- In_4 cluster on the clean distorted cubic TaN(100) surface, most favorable lying-down configuration: DFT (PBEsol) (remark: a soft, vacancy-free slab, unlike the real crystal) minimum intra-cluster In-In bond length 3.09 Å, minimum distance to surface N atoms 2.42 Å, net Bader charge of the cluster 0.23 e, sum of the Hirshfeld spin moments of the cluster atoms 0.0 μ_B, cluster adhesion energy referenced to the unrelaxed gas-phase cluster in its supported shape (positive means bound) 5.53 eV
- a 4-atom In cluster on monolayer 1T-SnS2, lowest heaped or upright form: r²SCAN+rVV10 minimum intra-cluster In-In bond length 3.16 Å, minimum distance to surface S atoms 2.66 Å, net Bader charge of the cluster 2.17 e, sum of the Hirshfeld spin moments of the cluster atoms 0.0 μ_B, cluster adhesion energy referenced to the unrelaxed gas-phase cluster in its supported shape (positive means bound) 4.11 eV